Calculated properties

- HfCoAs (Pnma), neutral Co vacancy, 24-atom cell: BEEF-vdW density of states within about 0.4 eV of the Fermi level 0.494 states/eV per atom